Simulation summary

Q: What does r2SCAN+rVV10 give for a substrate-free ZrO₂ film with a thickness of 10 cation layers, cut parallel to the (111) plane of the polar Pca21 crystal (P along c, adsorption of 1 OH⁻ on the P+ surface and 1 H⁺ on the P− surface per 46 Å²) (remark: the same calculation in HSE06 missed its lab check; sensitive to the arrangement of H; the k-mesh can miss a band edge)?
A: The ionization energy from the bulk VBM at the positive polar surface is 6.96 eV and the ionization energy (IE) from the bulk VBM at the face with negative polarization charge is 6.34 eV.

Q: What does r2SCAN+rVV10 give for a free-standing (111) film of 6 cation layers cut from polar orthorhombic (Pca21) Hf0.5Zr0.5O2 (polar axis c, Hf and Zr in alternate planes, bare) (remark: the same calculation in HSE06 missed its lab check; the k-mesh can miss a band edge)?
A: The ionization energy from the bulk VBM at the positive polar surface is 6.15 eV and the ionization energy (IE) from the bulk VBM at the face with negative polarization charge is 8.45 eV.

Task: estimate the HSE06 on r2SCAN+rVV10 geometries result for a free-standing (001) film of 3 cation layers cut from polar orthorhombic (Pca21) HfO2 (polar axis c, with 1 × (F⁻ added on the positive face and O replaced by F on the negative face) per 26 Å² cell) (remark: this method missed its lab check; the k-mesh can miss a band edge).
Answer: ionization energy from the bulk VBM at the positive polar surface 7.63 eV and ionization energy (IE) from the bulk VBM at the face with negative polarization charge 9.05 eV

Task: estimate the r2SCAN+rVV10 result for free-standing GeO₂ in the rutile structure (P42/mnm, (110) slab, thickness = 4 cation layers) (equilibrium in-plane lattice, per-area values based on the as-cut area, adsorbate-free) (remark: the same calculation in HSE06 missed its lab check; the k-mesh can miss a band edge).
Answer: IP (bulk VBM, average of both sides) 8.59 eV